First-principles data

| compound | system | functional | remark | result |
|---|---|---|---|---|
| film of MoTa on a-HfO2 | - | r2SCAN with HSE06 band edges | a learned potential made the glass; doubtful | p-type SBH 4.086 eV |
| film of Sb3Be on a-ZrO2 | - | r2SCAN with HSE06 band edges | a learned potential made the glass; doubtful | p-type SBH 3.865 eV |
| film of InZr on a-HfO2 | - | r2SCAN | a learned potential made the glass | vacuum work function of the separated metal slab 3.602 eV; unrelaxed work of separation 1.848 J m-2 |
| Si (111)–MoSi2 interface, with Pt segregated at the interface | - | r2SCAN with HSE06 band edges | this method failed its lab check | n-type SBH 0.80 eV; p-type SBH 0.32 eV |
| N in place of Si at the interface of Er3Si5(11-21) on Si(001) | 1.69×10¹⁴ per cm² | r2SCAN | another sort of site lies lower; a lone dopant may differ; an idealized interface; this method failed its lab check | interstitial site energy at the interface, referenced to the main interface site -0.90 eV; E(Si site, 2nd Er3Si5 atomic layer) − E(main interface site) 0.59 eV; E(X_Si, interface) − E(X, main interface site) 0.00 eV; energy for Si-site substitution in the Er3Si5 interior with respect to the main interfacial site 0.81 eV; E_rel of an interstitial in the Er3Si5 interior vs. the main interface site 0.48 eV |
| YScO3 (001) on Ho2O2Se (01-11) | - | r2SCAN+rVV10 | - | separation work 1.01 J m-2; minimum interfacial distance 2.25 Å; interface dipole barrier -0.58 eV |
| Ba2OTe (001) on Cu2ZnGeS4 (001) | - | r2SCAN+rVV10 | - | separation work 0.90 J m-2; minimum interfacial distance 2.49 Å; interface dipole barrier -1.27 eV |
| CaF2 (111) on Au (111) | - | r2SCAN+rVV10 | this method missed its lab check | out-of-plane static permittivity of the film's bulk crystal 7.05; ion-clamped dielectric constant of the film's bulk crystal perpendicular to the film plane 2.20 |